## unmodified molybdenum (110), ordered monolayer of the phosphonic acid C11H26NO3P (R-PO(OH)2 → RPO3H* + ½ H2, R = 11-aminoundecyl), grafting density 3.58 molecules/nm², 1 per simulation cell
optB88-vdW on rev-vdW-DF2 geometries results
remark: not checked against measurements; noisy by about 0.05 eV
surface work function prior to functionalisation: 4.85 eV

## Ir(111) (clean), band of the Ir-C stretch of CH3 bonded to Ir (one mode per cell) at the reacting site after the step Pt(MeCp)Me3 → Pt(MeCp)Me2* + Me*, in-plane cell area of 1.0 nm²
rev-vdW-DF2 results
remark: such values missed their lab check in r2SCAN+rVV10; other bonds also changed, which the equation doesn't show; the product may have lower forms
harmonic frequency: 495 cm⁻¹

## o-HfO2 (Pca21), magnesium atom occupying a hafnium lattice site, N↑ − N↓ equivalent to 0 μB at q = 0 and 1 μB at q = -1
DD-r²SCAN results
remark: one charge is never the lowest (negative U); one vibration describes it poorly; such values missed their lab check
ħΩ (charge 0, 0/-1 configuration coordinate): 74 meV
electron–phonon coupling strength (Huang–Rhys factor) in charge state -1, from the geometry of charge state 0: 130
ħΩ (charge -1, 0/-1 configuration coordinate): 34 meV

## α-cristobalite SiO2(101) surface with 4.9 single silanol groups/nm², reaction O-H* + SiH3Me → O-SiH2Me* + H2 (first ligand exchange), in-plane supercell area of 1.63 nm²
r²SCAN+rVV10 results
remark: charges from the smooth valence density
atoms-in-molecules (Bader) charge on the reacting oxygen in the activated complex: -1.54 e
atoms-in-molecules (Bader) charge on the reacting silicon in the activated complex: 2.75 e

## reaction Rh(C2H4)2(acac)* + O* → Rh(C2H4)2* + CH3C(O)2CHC(CH3)O* on Rh(211) precovered with 7.9 O per nm², 1.78 nm² cell, acac: acetylacetonate
rev-vdW-DF2 results
remark: this method missed its lab check on clean surfaces' barriers; the surface itself rearranges; the layer rearranges into a higher form than its reference, and a lower one may exist; the barrier may be too high, as the path starts above the reactants' lowest state; only an estimate, as no saddle converged
ETS − EIS, with the reactants adsorbed separately as the initial state: 2.93 eV

## bare GaN(10-10) surface, ordered monolayer of the sulfonic acid C8H18O3S (R-SO3H → RSO3* + H*, R = octyl, H* on a surface anion), grafting density 2.43 molecules/nm², 2 per simulation cell
optB88-vdW on rev-vdW-DF2 geometries results
remark: not checked against measurements
ΔE_rxn per molecule (vs uncoated surface + gas, negative if favourable): -4.69 eV

## 2H-WSe2, complex formed by a nitrogen atom occupying a selenium lattice site and a niobium atom occupying a tungsten lattice site, 2H polytype, at the measured lattice, charge -1, Cs symmetry, local vibrational mode: the highest of 3
r2SCAN meta-GGA results
ν_harm(¹⁵N) − ν_harm(¹⁴N) for isotopic substitution of the defect N: -19.0 cm⁻¹

## BN (F-43m), complex formed by a carbon atom occupying a boron lattice site and a magnesium atom occupying a boron lattice site, charge +1, spin 1/2, about Cs symmetry, nucleus: N with 3 B at 1.50 to 1.51 Å and 1 Mg at 1.83 Å, 3.02 Å from the atom with the most spin, mean of 2 alike
HSE06 hybrid DFT results
p-orbital spin population in the atom's PAW sphere: 0.029 electrons

## β-Si3N4(0001) surface terminated with 6.0 F and 6.0 NH per nm², reaction Si* + F* + NH3(g) → Si(NH2)* + HF(g) at a top Si atom (originally bonded to 3 N and 1 F), surface area of 1.50 nm² per cell
r²SCAN+rVV10 results
remark: not checked against measurements
reaction energy ΔE for taking up the ligand: 0.95 eV

## parallel bilayer of CdI2-type CaCl2 with its upper layer shifted 5/12 of the cell's long diagonal from AbC CaB stacking, site labels read bottom to top with capitals for anions, AbC AbC stacking at 1/3
r²SCAN+rVV10 results
remark: not checked against measurements
ΔE_stack vs. AbC AbC: 7.21 meV per unit cell
interlayer distance between facing atomic planes: 3.049 Å

## NH2/H-terminated Si(100)-(2×1) (one of each per dimer, all NH2 on one side of the row), etch step (*Si)2(*SiH)Si(NH2) + HF(g) + H2O(g) → (*Si)(*SiH)SiF(NH2) + *SiH + H2O(g) (HF breaking the Si-Si back bond, with H2O as the proton's relay), simulation cell of 1.18 nm²
r²SCAN+rVV10 results
remark: this method missed its lab check on barriers
reaction barrier measured from the adsorbed initial state: 2.08 eV

## theta-Al2O3, complex formed by a silicon atom occupying an aluminum lattice site and a silicon atom occupying an aluminum lattice site, charge -1, spin 1/2, on the Al site with 4 O at a mean 1.77 Å and the Al site with 6 O at a mean 1.93 Å, about Cs symmetry, nucleus: Si with 3 O at 1.62 to 1.66 Å and 1 Si at 2.23 Å, part of the defect, 2.23 Å from the atom with the most spin
DD-PBE0 on HSE06 geometries results
remark: this charge is never the stable one; the isotropic part lacks core polarization
Si-29 contact hyperfine constant: -184 MHz
anisotropic ²⁹Si hyperfine constant b (A∥ = a + 2b): -8.20 MHz